DFT results

* Pd4Au3Sn2 (C2/m), (010) face, 4.1 Å thick film: HSE06 hybrid DFT (remark: doubtful: it includes the strain energy of another functional's geometry) specific surface energy 1.1 J/m²
* Ta2W4Mo (Cm): HSE06 hybrid DFT density of states within about 0.4 eV of the Fermi energy 0.350 states/eV per atom
* Ag3ZnIn8 (Pm-3m): HSE06 hybrid DFT calculated energy band gap 0.0 eV
* In2GaPSb2 (I-4m2), (100) face, 8.7 Å thick film: HISS calculated direct band gap 1.358 eV
* TeAsI (P2_1/m), atomically thin sheet, 3-layer-thick film: PBEsol+D3(BJ) electron affinity (EA) 4.4 eV
* MoIr2 (Pnma), (100) surface, 7.1 Å film: r2SCAN meta-GGA density of states within about 0.2 eV of the Fermi energy 1.019 states/eV per atom
* EuPt2Si2 (Fmmm), neutral europium antisite on the platinum site (Eu_Pt), 30-atom supercell: HSE06 hybrid DFT density of states within about 0.4 eV of the Fermi energy 0.379 states/eV per atom, spin polarization near EF 2.03 %, total spin moment per cell 7.034 μB, maximum site-projected spin moment 6.894 μB
* ThSi2-type YSi2 (I41/amd): HSE12s density of states within about 0.4 eV of the Fermi energy 0.366 states/eV per atom
* Sc2CuAl (P4/mmm), neutral copper-site vacancy (V_Cu), 32-atom supercell, elemental reference states: DFT-LDA (remark: doubtful: it includes the strain energy of another functional's geometry) formation energy E_f 1.3 eV
* Nb2IrSi2 (C2/m), aluminum-for-silicon substitution (Al_Si) (next to 1 Ir, 7 Nb and 1 Si), 1/12 substitution: DFT (PBEsol) substitutional energy 0.9 eV
* Ba4Ti4P7N (I-42m): DFT (PBEsol) density of states within about 0.4 eV of the Fermi energy 0.230 states/eV per atom, mixing energy relative to BaTiN2 and BaTiP2 in the P4/nmm structure 38.57 meV/atom
* Yb2CoNi3Si4 (C222): r2SCAN+SOC (remark: 4f moments left out) total magnetic moment per atom 0.1 μ_B/atom